First-principles data

CoCp2 adsorbed on AlN(0001), with NH2 on three in four of the top Al atoms and NH3 on the rest, coverage 1.00 per nm², intact; r2SCAN+rVV10 (remark: the slab has an unscreened polarization field); min. nonbonded d(H···H), adsorbate-surface: 2.15 Å; maximum change in Co–C bond length upon adsorption: 0.058 Å; largest Δd(C-C) on adsorption: 0.029 Å